DFT results

r2SCAN+U run on Ca₂MgFe(CO₃)₄ (P1̄), temp. 300 K finished: frequency below which heat is carried in 100 nm grains (50%) = 86 cm-1, frequency below which heat is carried in 100 nm grains (90%) = 211 cm-1
r2SCAN+rVV10 run on arsenic (Cmce) finished: rms displacement along one axis at 298 K (As) = 0.117 Å